formula, space group, theory, remark, E_f [eV atom⁻¹]
FePt6Pd intermetallic, "P4/mmm, No. 123", DFT (LDA), -, -0.11
Sc2IrCo intermetallic, "P4/mmm, No. 123", revTPSS, -, -0.66
YNi2Ge2, P4/nmm, DFT-r2SCAN, -, -0.72
CoPtNiSi3, Pmm2, PET-OMat-S (machine-learned potential), doubtful: it relaxed to a cell whose proportions differ from the given one's by over 8%, -0.35
Mo3NP, "Cmcm, No. 63", DFT-HSE06, -, -0.29
GaB5P6, "P3m1, No. 156", DFT-r2SCAN, -, -0.33
PtTiSe2Te2, "P3m1, No. 156", DFT (LDA), doubtful: it includes the strain energy of another functional's geometry, -0.62
Ru2CoNiAl4 intermetallic, "P4/mmm, No. 123", DFT (LDA), doubtful: it includes the strain energy of another functional's geometry, -0.65
SnMgPb2Se2S2, "Pm, No. 6", DFT-PBEsol, -, -0.68
Hf3Co2Li3 intermetallic, "P-62m, No. 189", DFT-r2SCAN, -, 0.01
Rh7Ag, Fm-3m, LDA+SOC, -, 0.16
Ca2Ru2Zn intermetallic, "Immm, No. 71", optB88-vdW, doubtful: it includes the strain energy of another functional's geometry, -0.16
FeRh2In3, P4/mmm, DFT-PBEsol, not the ground state, -0.18
ScPdGa intermetallic, "Pnma, No. 62", DFT-PBEsol, -, -0.88
In2AsPO6, "R3m, No. 160", DFT-r2SCAN, -, -1.66
Ta3PdNi2 intermetallic, "P4/mmm, No. 123", SOGGA11, -, -0.22